Calculated properties

When BeO (P63mc) is measured, the band gap is 10.5 eV (300 K, average over anisotropy).
Q: What does HSEsol give for β-beryllia?
A: The theoretical E$_{g}$ is 8.97 eV.